Computed values

formula; system; method; remark; Rh 3d5/2 BE (vs. E_F, one-point calibration to experiment) [eV]; Rh 3d5/2 relative binding energy (substrate line set to zero) [eV]
clean Rh(111); "surface Rh atom (bonded to 9 Rh, and to 2 C of the adsorbate; 0.2 Å above the adsorbate-free surface's top heavy atom) beside intact adsorbed Pt(MeCp)Me3, coverage 1.01 per nm²"; RPBE ΔSCF on r2SCAN+rVV10 geometries; "its lab check passed, but had no case like this; partly dissociated, with a bond stretched by over 18%"; 307.23; 0.01